Compound  Symmetry  Functional  Remark  Result
Sr2CoO3Br  P21/m  r2SCAN+U+rVV10  -  largest atom-resolved magnetic moment 2.77 μ_B; saturation magnetisation μ_0M_s 0.00 T; min(E_non-FM) − EFM -210 meV per magnetic atom
Fe3Zn  P4/mmm  r²SCAN  -  largest atom-resolved magnetic moment 2.75 μ_B; saturation magnetisation μ_0M_s 1.88 T; magnitude of the spin polarisation of the Fermi-level density of states 74 %; min(E_non-FM) − EFM 135.1 meV per magnetic atom
Cs2NiPdCl6  P-6m2  r2SCAN+U  -  largest atom-resolved magnetic moment 1.62 μ_B; saturation magnetisation μ_0M_s 0.00 T
K4CuF6  I4/mmm  r²SCAN  the magnetic order is undecided  largest atom-resolved magnetic moment 0.76 μ_B; saturation magnetisation μ_0M_s 0.06 T; magnitude of the spin polarisation of the Fermi-level density of states 100 %; min(E_non-FM) − EFM 0.0 meV per magnetic atom